Computed values

tetragonal Pt2Si (I4/mmm) by G0W0 from r2SCAN -> G0W0 quasiparticle lifetime of electrons 2 eV above the Fermi level 9.6 fs, inelastic mean free path (IMFP) of 2 eV electrons from G₀W₀ 11.5 nm, inelastic mean free path (IMFP) of 5 eV electrons from G₀W₀ 2.2 nm, G0W0 hole lifetime at 2 eV 13.4 fs, G0W0 hole inelastic mean free path at 2 eV 9.3 nm